Simulation summary

compound; system; functional; remark; Si-Si bond length (min) [Å]; maximum bond distance r_max(Si–Si) [Å]; bond length between surface Si and adsorbate N [Å]
(2×1)-reconstructed Si(100) surface with each dimer atom capped by one Cl; "surface Si atom (bonded to 3 Si, and to N of the adsorbate; 1.8 Å below the adsorbate-free surface's top heavy atom; one of 2 alike) beside reacted Sn(NMe2)4 (split into C4H12Cl2N2Sn (with Cl2 from the slab, with no bond to the surface) and 2 × C2H6N (on Si)), coverage 0.85 × 10¹⁴ cm⁻²"; r2SCAN+rVV10; other products may be lower; 2.38; 2.42; 1.71